DFT results

Within SCAN, LaTaNbIr₂ (F222) is found to have a density of states within about 0.4 eV of the Fermi energy of 0.590 states/eV per atom. Within PBEsol, Ba₂NiCu (Amm2) (on the lattice of Ba2PtCu) is found to have an electron-phonon coupling strength λ of 0.430 and a mean free path le of conduction electrons at 300 K of 4.149 nm. Within r2SCAN, BaSr3Co2Pd2N2 (Fmmm) (+1% biaxial strain in the (010) plane, other dimensions held) is found to have a lowest zone-center optical phonon frequency (negative if imaginary) of -33.33 cm⁻¹. Within PBEsol, Na₂CaHfTe₄ (P2/m) (-2.4% biaxial strain in the (001) plane) (remark: without LO-TO splitting) is found to have a highest-frequency Γ mode without LO–TO splitting of 219 cm⁻¹. Ti₂N₂S (I4/mmm) was studied in r2SCAN (remark: doubtful), where its E_form equals -1.55 eV per atom. Fr2RhF5 (P4/mmm) (-3% biaxial strain in the (001) plane) was studied in r²SCAN+D3(BJ), where its total magnetic moment per atom equals 0.00 μB per atom. ordered AgBr₀.₇₅I₀.₂₅ (Pm3̄m) was studied in SG4, where its E_form equals -0.29 eV per atom. MnNiSi4 (P4/mmm) was studied in r²SCAN+SOC, where its density of states within about 0.2 eV of the Fermi energy equals 0.451 states/eV per atom. Within r2SCAN, GaBP₂ (R3m) (+0.5% biaxial strain in the (10-10) plane) is found to have a volume per atom of 15.9 A^3/atom. NbRu7 (Fmm2) was studied in HSE06, where its computed band gap equals 0.00 eV. Cs₃RbAu₂HCl (Pm) was studied in HISS, where its electron effective mass m* equals 0.55 mₑ. CaGa₂Se₂Te₂ (C2) was studied in r²SCANh, where its computed band gap equals 2.76 eV.